Calculated properties

When the band of the Si-O stretch of OH bonded to Si (mixed with the bend of OH bonded to Si; motion of the slab's own bonds; 8 modes per cell) at the reacting site before the step O-H* + MoCl5 → O-MoCl4* + HCl on (101) surface of α-cristobalite SiO₂ with 4.9 Q³ silanols/nm² (in-plane cell area of 1.6 nm²) is calculated with r²SCAN+rVV10 (remark: such values missed their lab check in r2SCAN+rVV10), the harmonic wavenumber (intensity-weighted mean) is 919 cm-1 and the harmonic wavenumber with D in place of H is 872 cm-1.